{"compound": "Ni substituting for Si at the coincidence interface of Pnma NiSi(010) with Ta-terminated WC-type TaN(0001)", "system": "substituting for Si 1.0 Å from the interface plane, one antisite atom per 1.42 nm², matched at 5:19 surface cells, rotated by 7.4°, TaN strained by 3.5% and -3%", "method": "r²SCAN", "remark": "not checked against measurements; an idealized interface, with no sites tried inside the TaN", "ΔE_seg from a substitutional site in bulk NiSi (negative = attractive) [eV]": -1.37}